According to LC-ωPBE-D3(BJ)/SMD//B3LYP-D4, aqueous-phase Ga–N bond scission in the GaN cluster model Ga(OH)₂(H₂O)-NHGa(OH)₂(H₂O) by CH3COOH (explicit solvation by 3 further H2O, 1 mol dm⁻³ etchant, mechanism in which the metal first coordinates the new ligand) (remark: this method missed its lab check; the change with temperature is unreliable; the metal has fewer neighbors than in many solids, so may react far more easily than its film; the metal may hold too few waters; ωB97M-V's barriers on metals are below measured ones; forms with a further bridge, which can be much lower, were left out) has a log10 of the reaction rate per bond in 1/s from the Eyring equation at 80 °C with 1 M etchant of 5.0.

According to ωB97M-V/C-PCM//B3LYP-D4, the aqueous cleavage of the B-O bond of B(OH)2-OPO(OH)2 (a cluster model of borophosphosilicate glass) by HF2⁻ (3 additional explicit H₂O, etchant at 1 mol L⁻¹, associative reaction path) (remark: this method missed its lab check; the change with temperature is unreliable) has a log10 of the reaction rate per bond in 1/s from the Eyring equation at 80 °C with 1 M etchant of 7.4.

At the r2SCAN-D4/SMD//B3LYP-D4 level, the aqueous cleavage of the Si-O bond of Si(CH2NH2)(OH)2-OSiH3 (a cluster model of a low-k film or a silane's monolayer) by water (3 further explicit waters, in pure water, associative path) (remark: this method missed its lab check; the change with temperature is unreliable) shows a per-bond log10 TST rate (rate in s⁻¹) in water alone at T = 80 °C of 4.9 and a per-bond log10 TST rate (rate in s⁻¹) in water alone at T = 160 °C of 6.2.

At the LC-ωPBE-D3(BJ)/SMD//B3LYP-D4 level, the aqueous cleavage of the Si-O bond of Si(OH)-O at a corner of the prism Si6O9, on the edge between its two triangles, whose other corners bear H (a cluster model of SiO2) by OH⁻ (3 additional explicit H₂O, etchant at 1 mol L⁻¹, associative reaction path) (remark: this method missed its lab check; the change with temperature is unreliable) shows a log10 of the reaction rate per bond in 1/s from the Eyring equation at 80 °C with 1 M etchant of 2.4.

According to r2SCAN-D4/SMD//B3LYP-D4, the Si-O bond-breaking step in wet etching of low-k SiCOH (modeled by the Si(CH₃)₂(OH)-OSiH₃ cluster) by H₃PO₄ in water (3 extra explicit H2O, [etchant] = 1 M, direct route, no adduct) (remark: this method missed its lab check; the change with temperature is unreliable) has a log10 of the reaction rate per bond in 1/s from the Eyring equation at 80 °C with 1 M etchant of -2.2 and a log10 of the reaction rate per bond in 1/s from the Eyring equation at 160 °C with 1 M etchant of -1.4.

At the LC-ωPBE-D3(BJ)/SMD//B3LYP-D4 level, Si–Si bond scission by HF₂⁻ in water for the silicon model cluster Si(OH)₃–SiH₃ (3 additional explicit H₂O, etchant at 1 mol L⁻¹, associative reaction path) (remark: this method missed its lab check; the change with temperature is unreliable) shows a log10 of the reaction rate per bond in 1/s from the Eyring equation at 80 °C with 1 M etchant of 1.3.

At the r2SCAN-D4/SMD//B3LYP-D4 level, the reaction in which HCl cleaves the Zr–N bond of Zr(OH)₃-NHZr(OH)₃, a model fragment of an oxidised zirconium nitride surface, in an aqueous medium (3 extra explicit H2O, [preassociated etchant] = 1 M, via initial coordination of the entering group to the metal) (remark: this method missed its lab check; the change with temperature is unreliable; rough, as its top isn't a saddle; the metal has fewer neighbors than in many solids, so may react far more easily than its film; the metal may hold too few waters; ωB97M-V's barriers on metals are below measured ones; forms with a further bridge, which can be much lower, were left out) shows a per-bond log10 TST rate (rate in s⁻¹) for 1 M preassociated etchant at T = 80 °C of 3.8.

According to ωB97M-V/C-PCM//B3LYP-D4, the aqueous cleavage of the Si-O bond of SiF-O at a corner of the cage Si4O6, whose other corners bear H (a cluster model of SiO2) by F⁻ (3 additional explicit H₂O, etchant at 1 mol L⁻¹, associative reaction path) (remark: this method missed its lab check; the change with temperature is unreliable; rough, as its top isn't a saddle) has a log10 of the reaction rate per bond in 1/s from the Eyring equation at 80 °C with 1 M etchant of 4.5.

At the ωB97M-V/C-PCM//B3LYP-D4 level, the splitting of the Si–Si linkage in Si(SiH₃)₂(OH)-SiH₃ (a molecular model of silicon) by the combined action of HF and H₃O⁺ in water (1 M pre-complexed etchant, +3 explicit H2O, associative route) (remark: this method missed its lab check; the change with temperature is unreliable) shows a per-bond log10 TST rate (rate in s⁻¹) for 1 M preassociated etchant at T = 80 °C of -9.8.

According to PBE0-D3(BJ)/SMD//B3LYP-D4, HF attack on a Ga(OH)₂(H₂O)-NH₂ cluster representing GaN with Ga–N bond rupture in aqueous medium (explicit solvation by 3 further H2O, 1 mol dm⁻³ etchant, mechanism in which the metal first coordinates the new ligand) (remark: this method missed its lab check; the change with temperature is unreliable; the metal has fewer neighbors than in many solids, so may react far more easily than its film; the metal may hold too few waters; ωB97M-V's barriers on metals are below measured ones) has a log10 of the reaction rate per bond in 1/s from the Eyring equation at 80 °C with 1 M etchant of 6.2.

According to ωB97M-V/C-PCM//B3LYP-D4, the aqueous cleavage of the Si-Cl bond of Si(SiH3)3-Cl (a cluster model of silicon after a halogen's etch) by water (helped by NH4⁺) (3 extra explicit H2O, [etchant] = 1 M, direct route, no adduct) (remark: this method missed its lab check; the change with temperature is unreliable) has a log10 of the reaction rate per bond in 1/s from the Eyring equation at 80 °C with 1 M etchant of 3.3.

According to PBE0-D3(BJ)/SMD//B3LYP-D4, water-induced silicon–oxygen bond rupture in a cluster model of P2O5–SiO2 glass, SiF₃-OPO(OH)₂, in aqueous media (associative pathway in pure water, 3 extra explicit H2O) (remark: this method missed its lab check; the change with temperature is unreliable) has a per-bond log10 TST rate (rate in s⁻¹) in water alone at T = 80 °C of 9.8 and a per-bond log10 TST rate (rate in s⁻¹) in water alone at T = 160 °C of 10.4.

At the ωB97M-V/C-PCM//B3LYP-D4 level, H₂SO₄ attack on a Si(OH)₂F-OSi(OH)₃ cluster representing SiO₂ with Si–O bond rupture in aqueous medium (1 M pre-complexed etchant, +3 explicit H2O, associative route) (remark: this method missed its lab check; the change with temperature is unreliable) shows a per-bond log10 TST rate (rate in s⁻¹) for 1 M preassociated etchant at T = 80 °C of 0.3 and a per-bond log10 TST rate (rate in s⁻¹) for 1 M preassociated etchant at T = 160 °C of 0.4.

According to ωB97M-V/C-PCM//B3LYP-D4, the aqueous cleavage of the Si-F bond of Si(OSiH3)3-F (a cluster model of fluorinated SiO2) by water (associative pathway in pure water, 3 extra explicit H2O) (remark: this method missed its lab check; the change with temperature is unreliable) has a per-bond log10 TST rate (rate in s⁻¹) in water alone at T = 80 °C of -1.4 and a per-bond log10 TST rate (rate in s⁻¹) in water alone at T = 160 °C of -0.6.

According to DLPNO-CCSD(T)/CBS//B3LYP-D4 plus ωB97M-V/SMD solvation, attack by two HF(aq) on the SiN_x model cluster Si(NH₂)₃-NH₂ with rupture of the Si–N bond (1 M pre-complexed etchant, +3 explicit H2O, associative route) (remark: this method missed its lab check; the change with temperature is unreliable; ωB97M-V's Si-N barriers are far below those from measured etch rates) has a per-bond log10 TST rate (rate in s⁻¹) for 1 M preassociated etchant at T = 80 °C of 6.5.

At the r2SCAN-D4/SMD//B3LYP-D4 level, Ge-Ge bond cleavage in GeH₂(GeH₃)-GeH₃ (a cluster model of germanium) by OH⁻ in aqueous solution (3 extra explicit H2O, [etchant] = 1 M, direct route, no adduct) (remark: this method missed its lab check; the change with temperature is unreliable; ωB97M-V's barriers for Ge and SiGe are far above those from measured etch rates) shows a log10 of the reaction rate per bond in 1/s from the Eyring equation at 80 °C with 1 M etchant of -2.6.

According to r2SCAN-D4/SMD//B3LYP-D4, the aqueous cleavage of the Ge-H bond of GeH(SiH3)F-H (a cluster model of SiGe) by F⁻ (3 further explicit waters, etchant at 1 mol/L, associative path) (remark: this method missed its lab check; the change with temperature is unreliable; ωB97M-V's barriers for Ge and SiGe are far above those from measured etch rates) has a log10 of the reaction rate per bond in 1/s from the Eyring equation at 80 °C with 1 M etchant of -6.3.

At the r2SCAN-D4/SMD//B3LYP-D4 level, the aqueous cleavage of the Si-F bond of Si(OH)3-F by water (helped by F⁻) (3 further explicit waters, etchant at 1 mol/L, associative path) (remark: this method missed its lab check; the change with temperature is unreliable) shows a log10 of the reaction rate per bond in 1/s from the Eyring equation at 80 °C with 1 M etchant of 4.4.

At the ωB97M-V/C-PCM//B3LYP-D4 level, the aqueous cleavage of the Si-O bond of Si(CH3)3-OSi(OH)3 (a cluster model of a silylated oxide or low-k film) by HF with HCl (direct mechanism with no adduct intermediate, 3 additional explicit waters, preformed etchant complex at 1 mol/L) (remark: this method missed its lab check; the change with temperature is unreliable) shows a per-bond log10 TST rate (rate in s⁻¹) for 1 M preassociated etchant at T = 80 °C of -2.2.

At the LC-ωPBE-D3(BJ)/SMD//B3LYP-D4 level, the combined attack of H₃PO₄ and H₃O⁺ on a Si(OH)₂F-OSi(OH)₃ cluster representing SiO₂ with Si–O bond rupture in aqueous medium (1 M pre-complexed etchant, +3 explicit H2O, associative route) (remark: this method missed its lab check; the change with temperature is unreliable) shows a per-bond log10 TST rate (rate in s⁻¹) for 1 M preassociated etchant at T = 80 °C of 3.4 and a per-bond log10 TST rate (rate in s⁻¹) for 1 M preassociated etchant at T = 160 °C of 2.9.

At the LC-ωPBE-D3(BJ)/SMD//B3LYP-D4 level, the rupture of the Si–N linkage upon H₂F₃⁻ attack on Si(NH₂)₂(OH)–NHSiH₃ (a molecular model of silicon nitride) in aqueous media (3 additional explicit H₂O, etchant at 1 mol L⁻¹, associative reaction path) (remark: this method missed its lab check; the change with temperature is unreliable; probably overstates the barrier, as another protonated group would leave first; ωB97M-V's Si-N barriers are far below those from measured etch rates) shows a log10 of the reaction rate per bond in 1/s from the Eyring equation at 80 °C with 1 M etchant of 5.8.

According to r2SCAN-D4/SMD//B3LYP-D4, the NH₃-aided aqueous reaction of water with the SiO₂ model cluster Si(OH)₃-OSi(OH)₃ that breaks the Si–O bond (3 additional explicit H₂O, etchant at 1 mol L⁻¹, associative reaction path) (remark: this method missed its lab check; the change with temperature is unreliable) has a log10 of the reaction rate per bond in 1/s from the Eyring equation at 80 °C with 1 M etchant of 3.8.

According to ωB97M-V/C-PCM//B3LYP-D4, the Si-O bond-breaking step in wet etching of a silylated oxide or low-k film by aqueous HF₂⁻ (cluster model SiF₃-OSi(CH₃)₃) (3 additional explicit H₂O, etchant at 1 mol L⁻¹, associative reaction path) (remark: this method missed its lab check; the change with temperature is unreliable; rough, as its top isn't a saddle) has a log10 of the reaction rate per bond in 1/s from the Eyring equation at 80 °C with 1 M etchant of 5.1.

According to ωB97M-V/C-PCM//B3LYP-D4, the aqueous reaction Si(NH₂)₃-N(SiH₃)₂ + H₃PO₄ + H₃O⁺ (Si–N cleavage, silicon nitride cluster model) (1 M pre-complexed etchant, +3 explicit H2O, associative route) (remark: this method missed its lab check; the change with temperature is unreliable; probably overstates the barrier, as another protonated group would leave first; ωB97M-V's Si-N barriers are far below those from measured etch rates) has a per-bond log10 TST rate (rate in s⁻¹) for 1 M preassociated etchant at T = 80 °C of 1.8 and a per-bond log10 TST rate (rate in s⁻¹) for 1 M preassociated etchant at T = 160 °C of 3.6.

At the PBE0-D3(BJ)/SMD//B3LYP-D4 level, the aqueous oxidation of the Ge-Ge bond of GeH3-GeH3 (a cluster model of germanium) by peracetic acid (single-step oxidation in 1 M etchant, 3 extra water molecules treated explicitly) (remark: this method missed its lab check; the change with temperature is unreliable; B3LYP-D4 and ωB97M-V disagree, so the saddle may be misplaced; ωB97M-V's barriers for Ge and SiGe are far above those from measured etch rates) shows a log10 of the reaction rate per bond in 1/s from the Eyring equation at 80 °C with 1 M etchant of -8.1.

At the r2SCAN-D4/SMD//B3LYP-D4 level, HO₂⁻-mediated Si–H bond oxidation of the SiGe model cluster Si(GeH₃)₂(SiH₃)–H in aqueous solution (3 additional explicit water molecules, 1 M etchant, stepwise oxidation) (remark: this method missed its lab check; the change with temperature is unreliable) shows a log10 of the reaction rate per bond in 1/s from the Eyring equation at 80 °C with 1 M etchant of 4.3.

According to r2SCAN-D4/SMD//B3LYP-D4, the aqueous cleavage of the In-Sb bond of InCl2(H2O)-SbH2 (a cluster model of InSb) by acid hydrolysis with H3O⁺ (3 further explicit waters, etchant at 1 mol/L, hydrolysis) (remark: this method missed its lab check; the change with temperature is unreliable; the metal has fewer neighbors than in many solids, so may react far more easily than its film; the metal may hold too few waters; ωB97M-V's barriers on metals are below measured ones) has a log10 of the reaction rate per bond in 1/s from the Eyring equation at 80 °C with 1 M etchant of -3.8 and a log10 of the reaction rate per bond in 1/s from the Eyring equation at 160 °C with 1 M etchant of -2.6.

At the DLPNO-CCSD(T)/CBS//B3LYP-D4 plus ωB97M-V/SMD solvation level, the Si(OH)₂F-OSiH₃ + 2 HF reaction (aqueous, Si-O cleavage, SiO₂ cluster model) (1 M pre-complexed etchant, +3 explicit H2O, associative route) (remark: this method missed its lab check; the change with temperature is unreliable) shows a per-bond log10 TST rate (rate in s⁻¹) for 1 M preassociated etchant at T = 80 °C of 3.1.

At the PBE0-D3(BJ)/SMD//B3LYP-D4 level, the reaction [Ga(OH)₃–NH₂]⁻(aq) + HF₂⁻(aq) (Ga–N cleavage, cluster model of GaN in base) (explicit solvation by 3 further H2O, 1 mol dm⁻³ etchant, mechanism in which the metal first coordinates the new ligand) (remark: this method missed its lab check; the change with temperature is unreliable; continuum solvation is poor at so high a charge; the metal has fewer neighbors than in many solids, so may react far more easily than its film; the metal may hold too few waters; ωB97M-V's barriers on metals are below measured ones) shows a log10 of the reaction rate per bond in 1/s from the Eyring equation at 80 °C with 1 M etchant of 10.2.

According to DLPNO-CCSD(T)/CBS//B3LYP-D4 plus ωB97M-V/SMD solvation, Si-F cleavage by H2O(l) in Si(OH)F₂-F (associative pathway in pure water, 3 extra explicit H2O) (remark: this method missed its lab check; the change with temperature is unreliable) has a per-bond log10 TST rate (rate in s⁻¹) in water alone at T = 80 °C of 4.9 and a per-bond log10 TST rate (rate in s⁻¹) in water alone at T = 160 °C of 4.9.

At the LC-ωPBE-D3(BJ)/SMD//B3LYP-D4 level, HF attack on a Si(GeH₃)F₂-GeH₃ cluster representing SiGe with Si–Ge bond rupture in aqueous medium (3 additional explicit H₂O, etchant at 1 mol L⁻¹, associative reaction path) (remark: this method missed its lab check; the change with temperature is unreliable; ωB97M-V's barriers for Ge and SiGe are far above those from measured etch rates) shows a log10 of the reaction rate per bond in 1/s from the Eyring equation at 80 °C with 1 M etchant of -0.5.

At the LC-ωPBE-D3(BJ)/SMD//B3LYP-D4 level, the aqueous cleavage of the Si-N bond of Si(NH2)3-N(SiH3)2 (a cluster model of silicon nitride) by water (helped by NH3) (3 further explicit waters, etchant at 1 mol/L, associative path) (remark: this method missed its lab check; the change with temperature is unreliable; ωB97M-V's Si-N barriers are far below those from measured etch rates) shows a log10 of the reaction rate per bond in 1/s from the Eyring equation at 80 °C with 1 M etchant of 0.9.